Calculated properties

## Ga₂AlPSb₂ (P3m1, trigonal), (101̄0) in-plane biaxial strain of +2%, no out-of-plane cell relaxation
vdW-DF3-opt2 results
density of states within about 0.2 eV of the Fermi energy: 0.051 states/eV per atom